DFT results

3C-silicon carbide, substitutional Zn on the Si site, 3C polytype, charge +1, spin 3/2, about Td symmetry, nucleus: Si with 4 C at 1.88 to 1.89 Å, 4.64 Å from the atom with the most spin, mean of 12 alike | DD-PBE0 on HSE06 geometries (remark: the isotropic part lacks core polarization) | isotropic part of the ²⁹Si hyperfine tensor 0.43 MHz | ²⁹Si anisotropic hyperfine parameter b (with A∥ = a + 2b) -0.39 MHz